Simulation summary

| formula | space group | case | method | result |
|---|---|---|---|---|
| bismuth telluride BiTe | Fm-3m | on the lattice of InTe | r2SCAN+SOC | average DOS within approximately ±0.2 eV of the Fermi level 0.455 states/eV per atom; Fermi-surface average of v_F 12.02 10⁵ m/s |
| W-V-Ru compound WVRu6 | P-6m2 | - | GAM | average DOS within approximately ±0.2 eV of the Fermi level 1.408 states/eV per atom |